DFT results

* Mo1 Ni1 in P4/mmm, no. 123: DFT-HSE06 (remark: without LO-TO splitting) highest zone-center phonon frequency 239 cm⁻¹